First-principles data

Within rev-vdW-DF2, adsorbed TaNF2 on ε-TaN(10-11) (N termination) is found to have a shortest bond from adsorbate Ta to surface N of 2.00 Å, a shortest bond from adsorbate Ta to surface Ta of 2.75 Å, a shortest bond from adsorbate F to surface Ta of 2.14 Å, a shortest bond from adsorbate N to surface Ta of 2.08 Å, a longest Ta-F bond length within the adsorbate of 2.10 Å and a Ta-N bond length within the adsorbate of 1.97 Å.